DFT results

the gas-phase dissociative ionization e⁻ + GeH3(OiPr) → GeH3 + OiPr⁺ (rearranged) + 2 e⁻ was studied in ωB97M-V//ωB97X-D3(BJ) (remark: not checked against measurements), where its minimum energy thermochemically required for the reaction at 0 K equals 9.26 eV.

Within B2GP-PLYP-D3(BJ)//ωB97X-D3(BJ), the gas-phase dissociative electron attachment e⁻ + InH2(OH2) → InH(OH2)⁻ (as loosely held pieces) + H (remark: not checked against measurements) is found to have a minimum energy thermochemically required for the reaction at 0 K of 0.98 eV.

Within r2SCAN+rVV10, a twofold-coordinated N with a dangling bond (bonded to two Si) near Si$_3$N$_4$/GaN interfaces on polar GaN faces (2.4 Å into the amorphous Si3N4 from interface 2, the N face, (000-1), of GaN against Si3N4, total charge 0, reaction: N• + H2 → N-H + H) (remark: one path at one site in one model; the released atom ends up bonded, not free; not checked against measurements) is found to have an energy change from the isolated neutral dangling bond and gaseous H$_2$ to the initial state of 0.24 eV, an apparent reaction barrier measured from the isolated neutral dangling bond and gaseous H$_2$ of 1.15 eV and an energy of the separated products relative to the separated reactants of 0.52 eV.

An O atom (bonded to 3 Ga; to 3 Ga and 1 Zn without the defect; 3.82 Å from the defect) at an O vacancy holding one H (charge -1; as H on metal; the missing O was bonded to 2 In and 1 Ga; nearest metals Ga at 1.9 Å, In at 2.0 Å, In at 2.2 Å, Zn at 3.3 Å and Zn at 3.4 Å) in amorphous InGaZnO4 of low density (4.75 g/cm³) was studied in HSE06 on r2SCAN geometries (remark: such values missed their lab check; a learned potential made the glass; the structure isn't a minimum in HSE06; metals trap two of the electrons, and in HSE06 such forms are almost never as stable as charge +1), where its C_Q(¹⁷O) equals 5.69 MHz.

the reaction W(C6H6)2* + O* → W(cyclo[CCHCHCHCHCH])(C6H6)* + OH* on W(110) was studied in harmonic transition-state theory on rev-vdW-DF2 (remark: this method missed its lab check on barriers), where its log10(k$_f$/s⁻¹) at 200 °C, per site at unit coverages equals -0.5, its log10(k$_f$/s⁻¹) at 300 °C, per site at unit coverages equals 1.7, its log10(k$_f$/s⁻¹) at 400 °C, per site at unit coverages equals 3.3 and its log10 k$_b$ (s⁻¹ per site, unit coverages) at 300 °C equals -26.5.

The reaction [C5H7O2]* + HfCl4 → Cl* + [C5H7O2]HfCl3* at a full inhibitor layer of acetylacetone (enol) (bound by Hacac + OH* → C5H7O2* + H2O; 3.6 per nm²) on OH-terminated amorphous Al$_2$O$_3$ (7.2 OH nm⁻²) (1.11 nm² cell) was studied in rev-vdW-DF2//r2SCAN+rVV10 (remark: not checked against measurements; an unconfirmed saddle; one patch of a glass that a learned potential made; the slab has a lower form), where its ΔE‡ relative to the separated reactants equals -0.08 eV and its surface reaction barrier starting from the adsorbed state equals 1.34 eV.

gaseous InMe2(CH2SiMe3) (name: dimethyl(trimethylsilylmethyl)indium) was studied in binary-encounter-Bethe (BEB) theory on Hartree-Fock orbitals with an ωB97M-V threshold (remark: not checked against measurements), where its peak total electron-impact ionisation cross-section equals 24.7 Å² and its position of the maximum in the electron ionisation cross-section equals 72 eV.

A surface O atom (bonded to H and Si, and to Hf of the adsorbate; level with the adsorbate-free surface's top heavy atom) beside the adsorbed product of the step O-Hf(NEtMe)3* + Me2NNH2 → O-Hf(NEtMe)2(NHNMe2)* + HNEtMe (earlier: Hf(NEtMe)4 binds at O-H and loses NEtMe as HNEtMe) on α-cristobalite SiO2(101) with 4.9 single silanols per nm² (coverage 0.61 per nm²) was studied in r2SCAN on r2SCAN+rVV10 geometries (remark: the product may have lower forms), where its Bader effective charge of oxygen in the ground state equals -1.51 e and its Q$_{Bader}$ of O (final state, incl. core-hole charge) equals -0.94 e.

Within harmonic transition-state theory on optB88-vdW//rev-vdW-DF2, the reaction HCl* → Cl* + H* on Si-terminated CoSi2(111) precovered with 2.0 Co(Cp) per nm² (1.49 nm² cell) (remark: the same calculation in rev-vdW-DF2 missed its lab check on clean surfaces' barriers; the barrier may be too low, as DFT didn't follow the whole path) is found to have a log10 k$_f$(200 °C) in s⁻¹ of 13.0, a log10 k$_f$(300 °C) in s⁻¹ of 13.1, a log10 k$_f$(400 °C) in s⁻¹ of 13.1 and a log10 k$_b$ (s⁻¹ per site, unit coverages) at 300 °C of 4.8.

Within scalar-relativistic PBE0, the lithium–silver neutral-atom pair in isolation (lowest electronic state found, relative to the separate atoms) (remark: not checked against measurements) is found to have an interaction energy ΔE$_{int}$ at 0.1 Å of 9485.7 eV, an interaction energy ΔE$_{int}$ at 0.125 Å of 6532.9 eV, an interaction energy ΔE$_{int}$ at 0.15 Å of 4738.9 eV, an interaction energy ΔE$_{int}$ at 0.2 Å of 2799.0 eV, an interaction energy ΔE$_{int}$ at 0.25 Å of 1813.2 eV and an interaction energy ΔE$_{int}$ at 0.3 Å of 1215.9 eV.

SiH3F adsorbed on Ru/Si-terminated CsCl-type RuSi(110) was studied in detailed balance with unit sticking on RPBE//rev-vdW-DF2 (remark: the same calculation in rev-vdW-DF2 missed its lab check on binding energies; some starts fell apart, so it may be short-lived), where its log10 of the desorption rate constant in s⁻¹ at 200 °C equals 5.9, its log10 of the desorption rate constant in s⁻¹ at 300 °C equals 7.7 and its log10 of the desorption rate constant in s⁻¹ at 400 °C equals 9.0.

a free-standing (100) slab of polar orthorhombic (Pca21) Hf$_{0.5}$Zr$_{0.5}$O$_2$ with 8 cation layers (polar axis c, Hf and Zr in alternate planes, with 2 × (O replaced by 2 F) on each face per 26 Å² cell) was studied in r2SCAN+rVV10 (remark: not checked against measurements), where its normalised mid-film polar displacement δ/δ$_{bulk}$ along the bulk displacement direction equals 100 %, its modulus of the in-plane polar displacement u$_{IP}$ (cations relative to anions, slab centre) equals 0.289 Å and its cation off-centring towards the positive face, measured relative to the anions at the film centre equals 0.006 Å.

SiClF$_2$(ads) → SiClF(ads) + F(ads) on Si-terminated RhSi(011) (MnP type, axes b < a < c) was studied in rev-vdW-DF2 (remark: this method missed its lab check), where its activation barrier relative to the adsorbed reactant equals 0.24 eV.

SnO$_2$:Mo (P42/mnm, 6.25% of the Sn sublattice, [Mo] = 1.7×10²¹ cm⁻³) (periodic array of neutral dopants, at the undoped r2SCAN lattice, no spin-orbit coupling) was studied in TASK on r2SCAN geometries (remark: the same calculation in HSE06 missed its lab check; other states lie between the host-like edges), where its calculated E$_g$(doped) − E$_g$(undoped), taken between host-like band edges equals 0.217 eV.

Within HSE06, Ga$_{C}$ in C (Fd$\bar{3}$m, #227) (net spin 2 μB at charge +1 and 1 μB at charge 0) (remark: the carrier changes its orbital on the way; such barriers missed their lab check, and real ones can be far lower) is found to have a classical hole trapping barrier from configuration-coordinate potential energy curves, defect charge 0 before capture of 0.01 eV and a hole capture barrier from Marcus theory (initial charge state 0) of 0.02 eV.

Si–N bond cleavage by aqueous HF$_2$⁻ in the silicon nitride cluster model Si(NH$_2$)$_3$-NH$_2$ (3 further explicit waters, etchant at 1 mol/L, associative path) was studied in ωB97M-V/SMD//B3LYP-D4 (remark: this method missed its lab check; ωB97M-V's Si-N barriers are far below those from measured etch rates), where its overall free-energy barrier ΔG‡ (25 °C, largest climb from the reactants or any earlier minimum) equals 31.9 kJ/mol, its log10 of the reaction rate per bond in 1/s from the Eyring equation at 25 °C with 1 M etchant equals 7.2 and its log_10 of the per-bond second-order Eyring rate constant (M⁻¹ s⁻¹) at 25 °C in the dilute limit equals 7.2.

An In atom (bonded to 5 O and 1 H; to 6 O without the defect; 1.99 Å from the defect) at an O vacancy holding two H (charge +2; as one H on metal and a hydroxyl; the missing O was bonded to 2 In and 1 Zn; nearest metals In at 2.0 Å, In at 2.1 Å, Zn at 2.3 Å, In at 3.2 Å and Zn at 3.3 Å) in amorphous indium gallium zinc oxide with an atomic ratio of In:Ga:Zn = 5:1:3 was studied in LAK on r2SCAN geometries (remark: such values missed their lab check, which had only other elements; a learned potential made the glass; the sign means little, as η is near 1), where its C_Q(¹¹⁵In) equals -105 MHz.

Within scalar-relativistic LDA, an isolated pair of neutral As and Cd atoms (lowest electronic state found, spin-unrestricted) (remark: unlike r2SCAN's) is found to have a number of unpaired electrons (n$_α$ − n$_β$) at r = 0.35 Å of 3 and a number of unpaired electrons (n$_α$ − n$_β$) at r = 2.4 Å of 1.

Within rev-vdW-DF2, atomic N adsorbed on Ni/Si-terminated NiSi(010) (axes b < a < c) is found to have a net Bader charge of the adsorbate of -1.89 e, an adsorption-induced work function shift Δφ for a surface area of 1.16 nm² per adsorbate of -0.01 eV and a highest harmonic vibrational frequency of the adsorbate of 729 cm^-1.

a free-standing (001) slab of tetragonal (P42/nmc) ZrO$_2$ with 6 cation layers (indexed on a 3.6 × 3.6 × 5.2 Å cell, with 1 HF taken up on each face per 26 Å² cell) was studied in r2SCAN on r2SCAN+rVV10 geometries (remark: not checked against measurements; the film left that phase as it relaxed, and what it became depends on the search; sensitive to the arrangement of H), where its magnitude of the vacuum potential step across the slab equals 0.00 eV.

Within r2SCAN+rVV10, bilayer PtS$_2$ in antiparallel alignment as it slides from the AbC AcB to the AbC BaC configuration (under a vertical pressure of 2 GPa, sites lettered from the bottom, anions in capitals) (remark: not checked against measurements) is found to have a shear domain-wall energy per unit length in the FK model of 1.207 eV/nm, a tensile DW energy (FK model) of 2.008 eV/nm and a FK-model width of a tensile domain boundary of 4.13 nm.

AlN (P6$_3$mc, #186) (wurtzite structure, under a constant hydrostatic tension of 2 GPa, in tension along [2-1-10], other stresses relaxed, stress and strain counted from the hydrostatic state) was studied in r²SCAN, where its true stress σ at a tensile strain of 15% equals 35.6 GPa, its true stress σ at a tensile strain of 17.5% equals 37.9 GPa, its true stress σ at a tensile strain of 18.2% equals 37.9 GPa and its true stress σ at a tensile strain of 18.8% equals 37.6 GPa.

Within HSE06 ΔSCF on r2SCAN+rVV10 geometries, a Hf atom (in C8H25HfN4; bonded to 4 N, and to 2 O of the surface) of reacted Hf(NMe2)4 (turned into C8H25HfN4 (with H from the slab, on Hf and O)) on hydroxylated monoclinic HfO2(001), with 7.6 bridging OH per nm² (coverage 0.95 per nm²) (remark: not checked against measurements; other products may be lower; less sure for a transition metal in a compound) is found to have a Hf 4f7/2 binding energy shift relative to Hf bonded to 4 N in gas-phase Hf(NMe2)4 of 0.94 eV.

Within r2SCAN+rVV10, wurtzite GaN with In on 50% of the cation sites (stress-free, one quasi-random Ga24In24N48 cell) is found to have a cell volume normalised by the number of cation sites of 26.50 Å³, a ratio of the c to the a lattice parameter of 1.619 and an average internal cell parameter u, in units of c of 0.3784.